{"formula": "low-density amorphous InGaZnO₄ (5.53 g/cm³)", "case": "In atom (bonded to 5 O; 3.96 Å from the defect) at an O vacancy holding two H (charge 0; as two H on metals; the missing O was bonded to 4 In; nearest metals In at 2.1 Å, In at 2.3 Å, In at 2.3 Å, In at 2.5 Å and Zn at 3.5 Å)", "xc": "LAK on r2SCAN geometries", "remark": "such values missed their lab check, which had only other elements; a learned potential made the glass; the structure isn't a minimum in HSE06", "quadrupole coupling C_Q of ¹¹⁵In [MHz]": -156}